{"compound": "amorphous In-Ga mixed oxide with a molar In-to-Ga ratio of 1:5", "system": "O atom (neighbours Ga at 1.98 Å (which has 5 O), Ga at 1.99 Å (5 O), In at 2.08 Å (4 O)), quenched structure 7, no defects, broadening of 1 eV, energy axis shifted so the ZnO peak matches experiment", "method": "r²SCAN with half a core hole", "remark": "not checked against measurements; a learned potential made the glass", "peak cross-section of the O K-edge absorption (1st of 4 peaks) [Mb]": 0.98, "peak cross-section of the O K-edge absorption (2nd of 4 peaks) [Mb]": 0.89, "peak cross-section of the O K-edge absorption (3rd of 4 peaks) [Mb]": 1.11, "peak cross-section of the O K-edge absorption (4th of 4 peaks) [Mb]": 0.42}
{"compound": "amorphous In-Ga-Zn oxide (In:Ga:Zn = 1:4:1)", "system": "O atom (neighbours Ga at 1.88 Å (which has 4 O), Ga at 1.95 Å (4 O), In at 2.19 Å (6 O), In at 2.58 Å (6 O)), defect-free, quenched sample 7, 1 eV broadening, energy scale calibrated to ZnO's measured peak", "method": "r²SCAN with half a core hole", "remark": "not checked against measurements; a learned potential made the glass", "peak cross-section of the O K-edge absorption (1st of 2 peaks) [Mb]": 1.55, "peak cross-section of the O K-edge absorption (2nd of 2 peaks) [Mb]": 1.18}